Simulation summary

| Compound | System | Functional | Remark | Segregation energy from a substitutional site in bulk Cu (negative if bound) (most stable site) [eV] |
|---|---|---|---|---|
| Li at the Σ3 symmetric tilt boundary with (111) boundary plane and [1$\bar{1}$0] tilt axis in fcc Cu | areal solute density 1/0.66 nm⁻² | GGA-PBEsol | the same calculation in r2SCAN missed its lab check | -0.01 |